(101) face of α-cristobalite (SiO2) bearing 4.9 single silanols (≡Si–OH) per square nanometre, reaction O-H* + GeMe4 → O-GeMe3* + CH4 (first ligand exchange), A_cell = 1.63 nm² / transition-state theory on rev-vdW-DF2//r2SCAN+rVV10 (remark: r2SCAN+rVV10 missed its lab check on barriers) / log_10 r for barrier crossing from the gas phase (r in s⁻¹ per unoccupied site, p = 1 Torr, T = 100 °C): -14.1 / log_10 r for barrier crossing from the gas phase (r in s⁻¹ per unoccupied site, p = 1 Torr, T = 200 °C): -10.9 / log_10 r for barrier crossing from the gas phase (r in s⁻¹ per unoccupied site, p = 1 Torr, T = 300 °C): -8.7 / log_10 r for barrier crossing from the gas phase (r in s⁻¹ per unoccupied site, p = 1 Torr, T = 400 °C): -7.2 / log10(kf/s⁻¹) at 100 °C starting from the adsorbed pre-reaction complex: -7.9 / log10(kf/s⁻¹) at 200 °C starting from the adsorbed pre-reaction complex: -3.8